[DFT (r2SCAN)] YZr5O12 [P1]: elastic constant (C11) = 384 GPa, elastic constant (C12) = 108 GPa, elastic constant (C13) = 128 GPa, elastic constant (C22) = 293 GPa, elastic constant (C23) = 147 GPa, elastic constant (C33) = 360 GPa
[DFT (r2SCAN)] La(SH)2Br [P21/m]: elastic constant (C44) = 23.2 GPa, elastic constant (C55) = 12.9 GPa, elastic constant (C66) = 22.0 GPa, elastic constant (C15) = 0.1 GPa, elastic constant (C25) = 1.8 GPa, elastic constant (C35) = -1.1 GPa
[DFT (r2SCAN)] Pd2SnTe [P-6m2]: elastic constant (C11) = 144 GPa, elastic constant (C12) = 102 GPa, elastic constant (C13) = 79.7 GPa, elastic constant (C33) = 155 GPa, elastic constant (C44) = 44.4 GPa
[r2SCAN+U] YBi2NiO6 [R3]: elastic constant (C15) = 0.5 GPa